Calculated properties

Calculations on a Ga atom (neighbours O at 1.81, 1.85, 1.89 and 1.91 Å; nearest metal In at 2.83 Å; 3.72 Å from the defect) at an O vacancy (charge +1; the missing O was bonded to 2 In and 1 Ga; nearest metals In at 1.8 Å, Ga at 2.0 Å, Zn at 3.0 Å, In at 3.1 Å and Ga at 3.4 Å) in low-density a-InGaZnO4 (ρ = 4.75 g/cm³) with LAK on r²SCAN geometries (remark: not checked against measurements; a learned potential made the glass; the isotropic part lacks core polarization; this form is never the stable one in HSE06) yield an A_iso(⁶⁹Ga) of -26.9 MHz, a smallest-magnitude ⁶⁹Ga A-tensor principal value of -26.5 MHz, an intermediate-magnitude principal value of the ⁶⁹Ga hyperfine tensor of -26.8 MHz and a principal ⁶⁹Ga hyperfine coupling constant of largest magnitude of -27.4 MHz.
Calculations on a Ga atom (neighbours O at 1.88, 1.92, 2.00, 2.01 and 2.03 Å; nearest metal Ga at 2.85 Å; 4.36 Å from the defect) at an O vacancy holding two H (charge +1; as H2; the missing O was bonded to 3 Ga; nearest metals Ga at 1.7 Å, Ga at 2.6 Å, Ga at 2.8 Å, Ga at 2.9 Å and Ga at 3.4 Å) in amorphous ternary oxide containing gallium and zinc in a mole ratio of 5 to 1 with r2SCAN meta-GGA (remark: not checked against measurements; a learned potential made the glass; this method's Ga and In couplings were 30 to 70% too small in two measured radicals; the isotropic part lacks core polarization; this form is never the stable one in HSE06) yield an A_iso(⁶⁹Ga) of 81.8 MHz, a smallest-magnitude ⁶⁹Ga A-tensor principal value of 79.3 MHz, an intermediate-magnitude principal value of the ⁶⁹Ga hyperfine tensor of 79.4 MHz and a principal ⁶⁹Ga hyperfine coupling constant of largest magnitude of 86.7 MHz.